{"formula": "amorphous TiO2 network", "case": "reaction Ti-O + CH3OH → Ti-OCH3 + H-O of one molecule with one Ti-O bond, in the pre-reaction complex at one representative 1.97 Å Ti–O bond, attacked Ti coordinated by 6 O, leaving O by 3 Ti at 102° and 145° to that bond", "xc": "r2SCAN+rVV10", "remark": "a learned potential made the glass; other bonds change too", "distance from the attacked Ti to the leaving O [Å]": 1.99, "distance from the attacked Ti to the molecule's O [Å]": 4.57, "distance from the molecule's O to the transferred H [Å]": 1.09, "distance from the leaving O to the transferred H [Å]": 5.04}